DFT results

crystal  system  method  remark  result
N adsorbed on clean Mo(110), coverage 1.2 nm⁻²  reaction 1/2 N2(g) → N(surface), simulation cell with a 0.84 nm² cross-section parallel to the surface  rev-vdW-DF2//r2SCAN+rVV10  r2SCAN+rVV10 missed its lab check  mean ΔE_rxn from zero up to this coverage -1.70 eV
WF* + H* → W* + HF* step on the Si-terminated (112) facet of tetragonal WSi₂  -  rev-vdW-DF2  this method missed its lab check; a much lower path may exist  transition-state energy relative to the separately adsorbed reactants 3.15 eV